r²SCAN predicts that Ag2GeO3 in P212121 has a formation energy from the elements of -0.98 eV/atom.
HSE06+D3 predicts that Ag2MnO6W in P-31c has a maximum local magnetic moment of 2.60 μ_B, a volume magnetization μ_0M of 0.00 T and an energy gain of the FM state over the most stable alternative spin configuration of -1 meV per magnetic atom.
r²SCAN predicts that Cs4Cu12O32Rb8SbV7 in R3m has a bulk modulus B of 25 GPa.
r2SCAN+rVV10 predicts that As8Bi23MoTe24 in Cm has a ρ of 7.66 g/cm³, a decomposition energy ΔE_d (compound minus competing phases) of 105 meV atom⁻¹ and an atomisation energy per atom of 2.78 eV/atom.
r²SCAN gives K2PdS in P63/mmc a total magnetic moment per atom of 0.00 μB per atom.
r²SCAN predicts that Sc2Se4Zn spinel has a formation energy from the elements of -1.64 eV/atom.
r²SCAN gives the (10-1) BeBi2S4 surface in P21/c a surface energy γ of 0.28 J/m^2.
r²SCAN gives Co3Ge2 in R-3m a formation energy from the elements of -0.03 eV/atom.